Simulation summary

CaV2F12 (P-1) by r²SCAN+rVV10 => d$_{NN}$(V–F) 1.71 Å, d$_{NN}$(Ca–F) 2.25 Å
tungsten(IV) selenide (WSe$_2$) (P-6m2, No. 187) by r²SCAN+rVV10 => d$_{NN}$(W–Se) 2.53 Å
Ca$_2$PdAu$_3$Al$_4$ (P-4m2, No. 115) by r²SCAN => d$_{NN}$(Au–Al) 2.52 Å, d$_{NN}$(Pd–Al) 2.53 Å, d$_{NN}$(Ca–Au) 3.30 Å
C$_2$H$_2$BrN$_3$ (Pbca, No. 61) by r²SCAN+rVV10 => d$_{NN}$(H–N) 1.05 Å, d$_{NN}$(C–H) 1.08 Å, d$_{NN}$(C–N) 1.32 Å, d$_{NN}$(C–Br) 1.87 Å
GaPSe$_2$S$_2$ (C2, No. 5) by r²SCAN+rVV10 => d$_{NN}$(P–S) 2.06 Å, d$_{NN}$(P–Se) 2.21 Å, d$_{NN}$(Ga–S) 2.31 Å
CeNpPSe (R3m) by r²SCAN => d$_{NN}$(Np–P) 2.87 Å, d$_{NN}$(Ce–P) 2.92 Å, d$_{NN}$(Np–Se) 3.01 Å
Sr$_2$NiPd$_3$Ge$_4$ (P-4m2, No. 115) by r²SCAN => d$_{NN}$(Ni–Ge) 2.47 Å, d$_{NN}$(Pd–Ge) 2.47 Å, d$_{NN}$(Sr–Pd) 3.31 Å
Sr$_3$InGa (Cmcm, No. 63) by r²SCAN => d$_{NN}$(Sr–Ga) 3.38 Å, d$_{NN}$(Sr–In) 3.40 Å
Sc$_4$RhCu$_2$In (R-3m, No. 166) by r²SCAN => d$_{NN}$(Sc–Rh) 2.66 Å, d$_{NN}$(Sc–Cu) 2.77 Å, d$_{NN}$(Sc–In) 2.95 Å
Ba$_5$Au$_4$In (P4/mmm, No. 123) by r²SCAN => d$_{NN}$(Ba–Au) 3.46 Å, d$_{NN}$(Ba–In) 3.67 Å
Hf$_3$TiSn$_2$C$_2$ (P3m1, No. 156) by r²SCAN => d$_{NN}$(Ti–C) 2.19 Å, d$_{NN}$(Hf–C) 2.27 Å, d$_{NN}$(Ti–Sn) 2.96 Å, d$_{NN}$(Hf–Sn) 3.06 Å
V$_2$OBr$_3$ (P2$_1$/m, No. 11) by r²SCAN+U+rVV10 => d$_{NN}$(V–O) 1.95 Å, d$_{NN}$(V–Br) 2.59 Å
Ra2MgBr6 (P21/c) by r²SCAN+rVV10 => d$_{NN}$(Mg–Br) 2.64 Å, d$_{NN}$(Ra–Br) 3.33 Å
NiCo2O4 (Imma) by r²SCAN+U => d$_{NN}$(Co–O) 1.91 Å, d$_{NN}$(Ni–O) 1.93 Å
La$_3$Rh$_4$In$_4$ (Immm, No. 71) by r²SCAN => d$_{NN}$(Rh–In) 2.72 Å, d$_{NN}$(La–Rh) 3.00 Å
FePt$_5$As (P4/mmm, No. 123) by r²SCAN => d$_{NN}$(Pt–As) 2.54 Å, d$_{NN}$(Fe–Pt) 2.76 Å, closest Pt–Pt contact distance 2.76 Å
K2Zn2Si8O19 (C2) by r²SCAN => d$_{NN}$(Si–O) 1.59 Å, d$_{NN}$(Zn–O) 1.90 Å, d$_{NN}$(K–O) 2.81 Å
Pd$_2$Pt$_6$Zn (P4$_2$/mnm, No. 136) by r²SCAN => d$_{NN}$(Pd–Zn) 2.70 Å, d$_{NN}$(Pd–Pt) 2.72 Å, closest Pt–Pt contact distance 2.73 Å
TlGa$_3$I$_4$ (Cmmm, No. 65) by r²SCAN+rVV10 => d$_{NN}$(Ga–I) 3.22 Å, d$_{NN}$(Tl–I) 3.40 Å
cupric selenate (CuSeO$_4$) (C222$_1$, No. 20) by r²SCAN => d$_{NN}$(Se–O) 1.64 Å, d$_{NN}$(Cu–O) 1.93 Å
Ag$_8$As (I4/mmm, No. 139) by r²SCAN => closest Ag–Ag contact distance 2.89 Å, d$_{NN}$(Ag–As) 2.92 Å
Mn$_2$Pd$_3$Au$_4$ (C2/m, No. 12) by r²SCAN => d$_{NN}$(Mn–Pd) 2.78 Å, d$_{NN}$(Pd–Au) 2.80 Å, closest Au–Au contact distance 2.81 Å
CsOsC$_3$O$_3$Cl$_3$ (P2$_1$/c, No. 14) by r²SCAN => d$_{NN}$(C–O) 1.14 Å, d$_{NN}$(Os–C) 1.88 Å, d$_{NN}$(Os–Cl) 2.44 Å, d$_{NN}$(Cs–O) 3.38 Å
FeSb2O3Br2 (P-1) by r²SCAN+U+rVV10 => d$_{NN}$(Sb–O) 2.02 Å, d$_{NN}$(Fe–O) 2.05 Å, d$_{NN}$(Fe–Br) 2.57 Å, d$_{NN}$(Sb–Br) 2.81 Å
Mn$_4$GeS$_8$ (F222, No. 22) by r²SCAN => d$_{NN}$(Mn–S) 2.26 Å, d$_{NN}$(Ge–S) 2.27 Å
Na$_2$Fe(HPO$_3$)$_2$ (Pnma, No. 62) by r²SCAN+U => d$_{NN}$(H–P) 1.40 Å, d$_{NN}$(P–O) 1.52 Å, d$_{NN}$(Fe–O) 2.11 Å, d$_{NN}$(Na–O) 2.26 Å
Y2Au3Si2 (C2/m) by r²SCAN => d$_{NN}$(Au–Si) 2.56 Å, d$_{NN}$(Y–Si) 2.93 Å
Ca$_8$Au$_3$As$_2$ (Cmmm, No. 65) by r²SCAN => d$_{NN}$(Ca–As) 3.05 Å, d$_{NN}$(Ca–Au) 3.08 Å
Cs$_2$EuMgSb$_2$ (P-4m2, No. 115) by r²SCAN+rVV10 => d$_{NN}$(Eu–Sb) 3.11 Å, d$_{NN}$(Mg–Sb) 3.11 Å, d$_{NN}$(Cs–Sb) 3.96 Å
LaPdGaAl$_2$ (Imm2, No. 44) by r²SCAN => d$_{NN}$(Pd–Al) 2.47 Å, d$_{NN}$(Pd–Ga) 2.54 Å, d$_{NN}$(La–Al) 3.25 Å
LiRh$_2$Zn$_3$ (Cmmm, No. 65) by r²SCAN => d$_{NN}$(Rh–Zn) 2.51 Å, d$_{NN}$(Li–Zn) 2.58 Å
Zr$_{32}$C$_{31}$ (Pm-3m, No. 221) by r²SCAN => d$_{NN}$(Zr–C) 2.27 Å